First-principles data

Crystal; Space group; System; Functional; Remark; Defect formation energy [eV]
zirconium cobalt germanide Zr₄Co₇Ge₆; Im-3m; neutral germanium-on-cobalt antisite (GeCo) (6-fold site), supercell size: 34 atoms, reference: pure elements; LDA; doubtful: it includes the strain energy of another functional's geometry; 2.95
MnFeAl₂ intermetallic; Fm-3m; neutral vacant aluminum site (VAl), supercell size: 32 atoms, reference: pure elements; PBEsol; -; 2.43
strontium lanthanum silver selenide SrLaAgSe₃; C2/m; neutral silver-on-lanthanum antisite (AgLa), supercell size: 36 atoms, reference: pure elements; PBEsol; -; 6.14
manganese chromium iron oxide Mn₂Cr₃FeO₈; R-3m; neutral vacant chromium site (VCr), supercell size: 28 atoms, reference: pure elements; HSE06; doubtful: it includes the strain energy of another functional's geometry; 9.03
barium yttrium copper germanide BaYCu₂Ge₂; P-3m1; neutral copper-on-germanium antisite (CuGe), supercell size: 24 atoms, reference: pure elements; PBEsol; -; 1.58
scandium gallium nitride Sc₅GaN₆; C2/m; neutral vacant scandium site (VSc) (site 1 of 3), supercell size: 36 atoms, reference: pure elements; r2SCAN; -; 9.99
Rb2PdI2Br4; I4/mmm; neutral Br vacancy, 36-atom cell, from the pure elements; AM05; doubtful: it includes the strain energy of another functional's geometry; 1.24
MnCrY2O6; P21/c; neutral manganese on the yttrium site, vs. pure elements, 40 atoms/cell; r2SCAN; not the ground state; 5.43
BaMgIn₃ intermetallic; I4mm; neutral interstitial carbon atom (Cᵢ), supercell size: 25 atoms, reference: pure elements; PET-OMat-S (machine-learned potential); -; 2.76
calcium uranium oxide Ca₃UO₆; R-3; neutral vacant uranium site (VU) (site 1 of 2), supercell size: 40 atoms, reference: pure elements; MACE-MPA-0 (machine-learned potential); -; 20.62
potassium sodium zinc oxide KNaZn₃O₄; Cm; neutral vacant zinc site (VZn) (site 3 of 3), supercell size: 27 atoms, reference: pure elements; AM05; doubtful: it includes the strain energy of another functional's geometry; 4.63
lead cobalt fluoride PbCo₂F₆; P-31m; neutral interstitial oxygen atom (Oᵢ), supercell size: 27 atoms, reference: pure elements; PBEsol; doubtful: two programs disagree under PBEsol; -1.19
TiNbCo₅Al intermetallic; P4/mmm; neutral vacant aluminum site (VAl), supercell size: 32 atoms, reference: pure elements; PET-OMat-S (machine-learned potential); -; 2.71
CaPd4Al6; P-6m2; neutral Pd vacancy (9-fold site), 33-atom cell, from the pure elements; PBEsol; -; 2.52
Hf₂PtSe₃Te₃; -; neutral vacant hafnium site (VHf) (next to 3 Se and 3 Te) in a sheet, supercell size: 27 atoms, reference: pure elements; vdW-DF3-opt2; doubtful: it includes the strain energy of another functional's geometry; 5.09
Zr3W3N4; C2; neutral Zr-on-W antisite (site 2 of 2), 30-atom cell, from the pure elements; r2SCAN+SOC; doubtful: it includes the strain energy of another functional's geometry; -2.97
La5GeSe4; I4/m; neutral H interstitial, 30-atom cell, from the pure elements; PBEsol; -; -0.04
Ca2Cr3O8; C2/m; neutral Cr-on-Ca antisite, 26-atom cell, from the pure elements; r2SCAN; -; 3.08
FeCoPt₂ intermetallic; Cm; neutral platinum-on-cobalt antisite (PtCo), supercell size: 36 atoms, reference: pure elements; MACE-MPA-0 (machine-learned potential); -; -0.03
nickel indium antimonide Ni₆InSb; P-6m2; neutral interstitial hydrogen atom (Hᵢ), supercell size: 24 atoms, reference: pure elements; r2SCAN+rVV10; -; -0.29
Nb₂Mn₃Ir intermetallic; P6₃/mmc; neutral manganese-on-niobium antisite (MnNb), supercell size: 36 atoms, reference: pure elements; MACE-MPA-0+D3(BJ) (machine-learned potential); -; 1.05
magnesium zirconium carbide MgZr₃C₂; P6₃/mmc; neutral carbon self-interstitial (Cᵢ), supercell size: 36 atoms, reference: pure elements; PBEsol; -; 0.22
K₂MoO₂S₂; C2/c; neutral molybdenum self-interstitial (Moᵢ), supercell size: 28 atoms, reference: pure elements; AM05; doubtful: it includes the strain energy of another functional's geometry; 3.66
strontium ruthenium phosphide SrRuP; P4/nmm; neutral ruthenium self-interstitial (Ruᵢ), supercell size: 24 atoms, reference: pure elements; r2SCAN; -; 1.70
lanthanum yttrium scandium selenide La₃Y₃ScSe₈; R-3m; neutral scandium-on-lanthanum antisite (ScLa), supercell size: 30 atoms, reference: pure elements; WC; doubtful: it includes the strain energy of another functional's geometry; 1.20
HfZrS₂Te₂; -; neutral vacant tellurium site (VTe) (next to 2 Hf and 1 Zr) in a sheet, supercell size: 36 atoms, reference: pure elements; AM05; doubtful: it includes the strain energy of another functional's geometry; 2.08
Mg₃La₃AuIn₂ intermetallic; P31m; neutral vacant lanthanum site (VLa), supercell size: 27 atoms, reference: pure elements; PET-OMAD-S (machine-learned potential); -; 2.31
titanium tantalum vanadium silicide TiTa₂VSi₈; C2; neutral interstitial hydrogen atom (Hᵢ), supercell size: 36 atoms, reference: pure elements; HSE06; doubtful: it includes the strain energy of another functional's geometry; 1.50
AgCuHgSnTe₄; I-4; neutral vacant mercury site (VHg), supercell size: 32 atoms, reference: pure elements; r2SCAN; doubtful; 1.04
cobalt nickel vanadium sulfide Co₄NiVS₈; R3m; neutral vanadium-on-cobalt antisite (4-fold site), supercell size: 28 atoms, reference: pure elements; PET-OMat-S (machine-learned potential); -; -0.50
IrBiTe; P213; neutral Te vacancy, 48-atom cell, from the pure elements; PET-OMat-S (machine-learned potential); -; 3.28
YCoBN; P4/nmm; neutral Y interstitial, 32-atom cell, from the pure elements; HSE06; doubtful: it includes the strain energy of another functional's geometry; 8.74